DFT results

At the r2SCAN meta-GGA level, magnesium molybdate (P-421m) shows a ΔEf of -2.42 eV atom⁻¹. In the lab, MgMoO4 (C2/m) shows a formation enthalpy of -335.5 kcal/mol (298 K).
At the r2SCAN meta-GGA level, BaNb2V2O10 (R-3m) (remark: the magnetic order is undecided) shows a maximum local moment m_max of 0.49 Bohr magnetons, a saturation magnetisation μ_0M_s of 0.10 T, an absolute spin polarisation at the Fermi level of 98 % and a min(E_non-FM) − EFM of 0.0 meV per magnetic atom.
According to r2SCAN+rVV10, HgK2Se2 (Pbam) has a static relative permittivity of 7.4.
At the r2SCAN meta-GGA level, ZrTcSb (F-43m) shows a net magnetization of 0.00 μB per atom.
According to HSE06 hybrid DFT, BaI2 (P-62m) has a theoretical direct gap Eg^dir of 3.96 eV.
According to r2SCAN meta-GGA, Na6Te5 (Imm2) has a volume per atom of 32.0 Å³/atom.
According to r2SCAN+rVV10, rock-salt SrTe (Fm-3m) has an electron DOS mass of 0.91 m0, a lightest principal electron mass of 0.36 m0, a heaviest principal electron mass of 0.36 m0, an energy of the next band above the CBM at the same k-point, relative to the CBM of 2.47 eV, a hole density-of-states effective mass of 1.31 m0 and a mh* along the lightest direction of 0.65 m0.
At the r2SCAN, of the electrons alone, at long wavelengths level, AuNaTe2 (P4/mbm) shows a birefringence of 1.326 and an index of refraction of 3.480.
At the PBEsol, harmonic level, AcYCs2S4 (R-3m) shows a softest optical mode frequency at q = 0 in GGA-PBEsol (negative if unstable) of 37 cm-1, a GGA-PBEsol frequency of the top Gamma-point phonon excluding the LO shift of 271 cm-1, a lowest phonon frequency at cell-doubling q-points (PBEsol, negative if imaginary) of 20 cm-1, a GGA-PBEsol frequency of the leading phonon instability (negative, 0 if absent) of 0 cm-1, a highest phonon frequency calculated with PBEsol of 273 cm-1 and an average phonon wavenumber in GGA-PBEsol of 139 cm-1.
At the r2SCAN meta-GGA level, HgCu2Ti (Fm-3m) shows a volume per atom of 14.6 Å³/atom.
At the r2SCAN meta-GGA level, Pd3LiH2 (Pmm2) shows a net magnetization of 0.00 μB per atom.
According to r2SCAN meta-GGA, ThRaN2 (P63/mmc) has a bulk modulus B0 of 111 GPa.